The reaction C6H6N* + H2O → aniline + OH* at a full inhibitor layer of aniline (bound by aniline + OH* → C6H6N* + H2O; 4.5 per nm²) on a-Al₂O₃ (7.2 OH/nm²) (1.11 nm² supercell, gas pressure 10 Pa) was studied in transition-state theory on ωB97M-V//r2SCAN+rVV10 (remark: r2SCAN+rVV10 missed its lab check on layers' densities and losses; a higher saddle may lie on the way; one patch of a glass that a learned potential made; the slab has a lower form), where its Arrhenius activation energy of the reaction from the adsorbed state (250 °C) equals 1.29 eV, its log10 of the rate constant of the reaction from the adsorbed state in s⁻¹ (250 °C) equals 0.7, its log10 of the reverse rate constant in s⁻¹ (250 °C) equals 2.6 and its log10 of the reaction probability per collision (250 °C) equals -8.5. The reaction O-H* + HfCp2Me2 → O-Hf(C5H5)2Me* + CH4 (HfCp2Me2 = bis(cyclopentadienyl)dimethylhafnium) on methylated amorphous SiO₂ as a model for SiOCH, with 2.8 Si–CH₃ nm⁻² and 1.4 OH nm⁻² (1.45 nm² supercell, gas pressure 10 Pa) was studied in transition-state theory on ωB97M-V//r2SCAN+rVV10 (remark: r2SCAN+rVV10 missed its lab check on sticking probabilities; one patch of a glass that a learned potential made; the slab may have a lower form), where its Arrhenius activation energy of the reaction from the adsorbed state (250 °C) equals 0.41 eV, its log10 of the rate constant of the reaction from the adsorbed state in s⁻¹ (250 °C) equals 7.1, its log10 of the reverse rate constant in s⁻¹ (250 °C) equals -14.2 and its log10 of the reaction probability per collision (250 °C) equals -4.0. The reaction NiCp2 → C10H9Ni* + H* (by C-H scission; NiCp2 = bis(cyclopentadienyl)nickel) on bare Ru(0001) (1.01 nm² cell, gas at 10 Pa) was studied in transition-state theory on optB88-vdW//r2SCAN+rVV10 (remark: r2SCAN+rVV10 missed its lab check on sticking probabilities; crowded by its periodic images; the adsorbed molecule has a nearly broken bond), where its Arrhenius activation energy of the reaction from the adsorbed state (250 °C) equals 0.20 eV and its log10 of the rate constant of the reaction from the adsorbed state in s⁻¹ (250 °C) equals 10.3. The reaction Hf(NMe2)4 → HfC8H24N4(H)* (in which the surface's O-H bond parts, with what it took from the surface in brackets; Hf(NMe2)4 = tetrakis(dimethylamido)hafnium) at a full inhibitor layer of 2,2,6,6-tetramethyl-3,5-heptanedione (enol) (bound by Hthd + OH* → C11H19O2* + H2O; 1.7 per nm²) on a-HfO₂ (6.7 OH/nm²) (1.19 nm² supercell, gas pressure 10 Pa) was studied in transition-state theory on HSE06-D3(BJ)//r2SCAN+rVV10 (remark: not checked against measurements; one patch of a glass that a learned potential made; with estimated vibrations), where its Arrhenius activation energy of the reaction from the adsorbed state (250 °C) equals 1.68 eV, its log10 of the rate constant of the reaction from the adsorbed state in s⁻¹ (250 °C) equals -6.2, its log10 of the reverse rate constant in s⁻¹ (250 °C) equals 1.9 and its log10 of the forward rate per site in s⁻¹, ignoring the reverse reaction (250 °C) equals -15.6. The reaction O-H* + Ru(acac)2(CO)2 → O-Ru(acac)(CO)2* + Hacac (Ru(acac)2(CO)2 = bis(acetylacetonato)dicarbonylruthenium) on β-Si3N4(0001) with 6.0 OH and 6.0 NH per nm² (1.50 nm² cell, gas at 10 Pa) was studied in transition-state theory on HSE06-D3(BJ)//r2SCAN+rVV10 (remark: r2SCAN+rVV10 missed its lab check on sticking probabilities; the saddle may be that of another motion; the slab has a lower form), where its Arrhenius activation energy of the reaction from the adsorbed state (250 °C) equals 1.04 eV, its log10 of the rate constant of the reaction from the adsorbed state in s⁻¹ (250 °C) equals 3.1, its log10 of the reverse rate constant in s⁻¹ (250 °C) equals 11.2 and its log10 of the reaction probability per collision (250 °C) equals -8.4. Within transition-state theory on optB88-vdW//r2SCAN+rVV10, the reaction [C4H9S]* + HfCl4 → Cl* + [C4H9S]HfCl3 at a full inhibitor layer of butanethiol (bound by BuSH → C4H9S* + ½ H2; 5.6 per nm²), less one molecule per cell, on clean TiN (100) facet (1.78 nm² supercell, gas pressure 10 Pa) (remark: not checked against measurements; from a constrained structure, not a true saddle; the constraint may raise the top; the products lie above the transition state; the reference layer relaxed to a lower form; with estimated vibrations) is found to have a Arrhenius activation energy of the reaction from the adsorbed state (250 °C) of 0.99 eV, a log10 of the rate constant of the reaction from the adsorbed state in s⁻¹ (250 °C) of 2.1 and a log10 of the reaction probability per collision (250 °C) of -11.2. The reaction Hf(NEtMe)4 → C12H31HfN4* + H* (by C-H scission; Hf(NEtMe)4 = tetrakis(ethylmethylamido)hafnium) on bare Cu(100) (1.01 nm² cell, gas at 10 Pa) was studied in transition-state theory on optB88-vdW//r2SCAN+rVV10 (remark: r2SCAN+rVV10 missed its lab check on sticking probabilities; crowded by its periodic images; with estimated vibrations), where its Arrhenius activation energy of the reaction from the adsorbed state (250 °C) equals 1.02 eV, its log10 of the rate constant of the reaction from the adsorbed state in s⁻¹ (250 °C) equals 2.6, its log10 of the reverse rate constant in s⁻¹ (250 °C) equals 5.5 and its log10 of the reaction probability per collision (250 °C) equals -3.2. Within transition-state theory on rev-vdW-DF2//r2SCAN+rVV10, the reaction HfCl4 → HfCl3* + Cl* at a full inhibitor layer of trimethoxy(phenyl)silane (bound by SiPh(OMe)3 → SiC9H13O3* + ½ H2; 1.3 per nm²) on bare (110) face of tungsten (1.48 nm² supercell, gas pressure 10 Pa) (remark: not checked against measurements; with estimated vibrations) is found to have a Arrhenius activation energy of the reaction from the adsorbed state (250 °C) of 0.43 eV, a log10 of the rate constant of the reaction from the adsorbed state in s⁻¹ (250 °C) of 9.0, a log10 of the reverse rate constant in s⁻¹ (250 °C) of 0.8 and a log10 of the reaction probability per collision (250 °C) of 0.0.